First-principles data

Formula, Functional, Remark, log10(k_des/s⁻¹) at 200 °C, log10(k_des/s⁻¹) at 300 °C, log10(k_des/s⁻¹) at 400 °C
NO adsorbed on Si-terminated NbSi2(10-12), detailed balance with unit sticking on optB88-vdW//rev-vdW-DF2, "the same calculation in rev-vdW-DF2 missed its lab check on binding energies; the surface itself rearranges; some starts fell apart, so it may be short-lived", -13.1, -7.9, -4.2